Compound  Symmetry  System  Theory  Remark  Result
SrAu3Ag2  P6/mmm  Li substituting for Au, 1 in 18  DFT-PBEsol  -  electronic density of states near the Fermi level (within about 0.4 eV) 0.370 states/eV per atom
CoNi3Si8  Fmmm, no. 69  Sn incorporated on the Si sublattice (Sn_{Si}), site fraction 1/16  DFT-r2SCAN  -  electronic density of states near the Fermi level (within about 0.4 eV) 0.177 states/eV per atom
Co4GaSe8  I-4m2, no. 119  -  DFT-PBEsol  -  electronic density of states near the Fermi level (within about 0.4 eV) 0.591 states/eV per atom
ordered Ta0.5Nb0.5  Fd-3m, no. 227  Ti incorporated on the Nb sublattice (Ti_{Nb}), site fraction 1/16  r2SCAN+SOC  -  electronic density of states near the Fermi level (within about 0.4 eV) 1.375 states/eV per atom
HfPt2Ni  P4/mmm, no. 123  -  DFT-r2SCAN  -  electronic density of states near the Fermi level (within about 0.4 eV) 0.249 states/eV per atom
MoVS2Se2  P-6m2, no. 187  Sb incorporated on the Mo sublattice (Sb_{Mo}), site fraction 1/4  DFT (LDA)  -  electronic density of states near the Fermi level (within about 0.4 eV) 0.632 states/eV per atom; spin polarization near the Fermi level -9.48 %; largest on-site spin moment 0.503 μB
Mg2NbIn  P4/mmm  Cd substituting for In, 1 in 8  rev-vdW-DF2  -  electronic density of states near the Fermi level (within about 0.4 eV) 0.389 states/eV per atom
Sr2Au3Zn4Sn  P-4m2, no. 115  neutral Zn vacancy (V_{Zn}) (site 2 of 3), simulation box of 30 atoms  DFT-PBEsol  -  electronic density of states near the Fermi level (within about 0.4 eV) 0.418 states/eV per atom
ScPt7  Fm-3m, no. 225  neutral antisite Sc on the Pt sublattice (Sc_{Pt}) (next to 12 Pt), simulation box of 32 atoms  DFT-HSE06  -  electronic density of states near the Fermi level (within about 0.4 eV) 0.710 states/eV per atom
Sc4PdGa3  Pmm2  -  DFT-r2SCAN  -  electronic density of states near the Fermi level (within about 0.4 eV) 0.693 states/eV per atom
Sc4SiS3  I4/mmm, no. 139  P incorporated on the S sublattice (P_{S}) (site 1 of 2), site fraction 1/12  DFT-r2SCAN  -  electronic density of states near the Fermi level (within about 0.4 eV) 0.338 states/eV per atom
RhPt3  I4/mmm, no. 139  Fe incorporated on the Rh sublattice (Fe_{Rh}), site fraction 1/8  DFT-r2SCAN  doubtful  electronic density of states near the Fermi level (within about 0.4 eV) 1.248 states/eV per atom; net spin magnetic moment per cell 18.05 μB
TiMo2NbSe8  Pmm2, no. 25  Te incorporated on the Se sublattice (Te_{Se}) (next to 1 Mo and 2 Ti), site fraction 1/16  r2SCAN+rVV10  -  electronic density of states near the Fermi level (within about 0.4 eV) 0.571 states/eV per atom
V2Ni9Ge  P4/mmm, no. 123  neutral vanadium vacancy (Vac_{V}), simulation box of 48 atoms  DFT-PBEsol  -  electronic density of states near the Fermi level (within about 0.4 eV) 0.882 states/eV per atom; net spin magnetic moment per cell 0.000 μB; largest on-site spin moment 0.000 μB
In8Te3Se2S3  Cm, no. 8  neutral antisite In on the Te sublattice (In_{Te}) (site 1 of 3), simulation box of 48 atoms  DFT-PBEsol  -  electronic density of states near the Fermi level (within about 0.4 eV) 0.392 states/eV per atom
Zr8C3N2  C2/m  -  DFT-PBEsol  -  electronic density of states near the Fermi level (within about 0.4 eV) 0.402 states/eV per atom; Hill shear modulus 101.0 GPa; E_Hill 251.6 GPa; VRH Poisson's ratio 0.246; isotropic aggregate VP 6.713 km s⁻¹; S-wave velocity of the polycrystalline material 3.895 km s⁻¹